[rev-vdW-DF2//r2SCAN+rVV10] otherwise hydrogen-covered germanium (110) surface, reaction SiH3CH3(g) → SiH2CH3* + H* (dissociative adsorption) at two bonded surface atoms (bare Ge and bare Ge), 1.36 nm² simulation cell (remark: r2SCAN+rVV10 missed its lab check on barriers): ΔE‡ (from the adsorbed state) = 0.86 eV, apparent activation energy (TS relative to the separated reactants) = 0.51 eV, backward reaction barrier = 1.77 eV, maximum uphill energy along the reaction pathway, from any state to any later one = 0.86 eV
[HSE06-D3(BJ)//r2SCAN+rVV10] methylated amorphous SiO2 (a model of SiOCH), with 2.8 Si-CH3 and 1.4 OH per nm², reaction PH3 → PH2* + H* (with the H going to the surface's O, opening one of the surface's Si-O bonds), 1.45 nm² cell (remark: r2SCAN+rVV10 missed its lab check on barriers; a lower path may exist; one patch of a glass that a learned potential made; the slab may have a lower form): barrier height measured from the adsorbed state = 2.81 eV, apparent barrier (transition state vs. separated reactants) = 2.30 eV
[rev-vdW-DF2//r2SCAN+rVV10] TiN(100) (clean surface), reaction [C2H3O2]* + MoO2Br2 → Br* + [C2H3O2]MoO2Br* at a full inhibitor layer of acetic acid (bound by AcOH → C2H3O2* + ½ H2; 5.6 per nm²), 1.78 nm² periodic slab model (remark: not checked against measurements; from a constrained structure, not a true saddle; the adsorbed precursor is ionized, so this holds only at about one per cell; the constraint may raise the top): barrier height measured from the adsorbed state = 1.45 eV
[RPBE//r2SCAN+rVV10] clean (110) surface of Mo, reaction NMe2* + H* → HNMe2 (ligand's removal by adsorbed hydrogen; following HNMe2 → NMe2* + H*), 1.12 nm² simulation cell (remark: not checked against measurements): Ea = 1.56 eV, effective energy barrier including the desorption step (largest climb from any state to any later state) = 1.56 eV
[rev-vdW-DF2//r2SCAN+rVV10] hydroxylated monoclinic ZrO2(-111), with 4.5 bridging OH per nm², reaction Mo(MeCp)(CO)2(NO) → Mo(MeCp)(CO)(NO)* + CO (Mo(MeCp)(CO)2(NO) = dicarbonyl(methylcyclopentadienyl)(nitrosyl)molybdenum), 1.33 nm² cell (remark: r2SCAN+rVV10 missed its lab check on barriers; a lower path may exist): barrier height measured from the adsorbed state = 1.04 eV, apparent barrier (transition state vs. separated reactants) = 0.21 eV
[r2SCAN+rVV10] clean Si0.5Ge0.5(001)-(2×1) surface, reaction AsH3(g) → AsH2* + H* (dissociative adsorption) at the two atoms of one dimer (bare Si and bare Si), 2.46 nm² simulation cell (remark: this method missed its lab check on barriers; one random arrangement of the alloy): ΔE‡ (from the adsorbed state) = 0.71 eV, apparent activation energy (TS relative to the separated reactants) = -0.37 eV, backward reaction barrier = 2.09 eV
[RPBE//r2SCAN+rVV10] fluorine-passivated Si(100)-2×1 surface with one fluorine atom on each dimer atom, etch step (*Si)2SiF2 + H2O(g) → (*Si)SiF2(OH) + *SiH (H2O breaking the Si-Si back bond; once the site has reacted with 1 F2), lateral cell size: 1.18 nm² (remark: r2SCAN+rVV10 missed its lab check on barriers): barrier height ΔE‡ above the adsorbed pre-reaction complex = 1.00 eV, E(TS) − E(separated reactants) = 1.02 eV, ΔE‡_rev = 1.47 eV
[r2SCAN+rVV10] W(110) (clean surface), reaction C11H19O2* + H2O → Hthd + OH* at a full inhibitor layer of 2,2,6,6-tetramethyl-3,5-heptanedione (enol) (bound by Hthd → C11H19O2* + ½ H2; 1.3 per nm²), 1.48 nm² periodic slab model (remark: this method missed its lab check on layers' densities and losses; a higher saddle may lie on the way): barrier height measured from the adsorbed state = 0.61 eV, apparent barrier (transition state vs. separated reactants) = -0.05 eV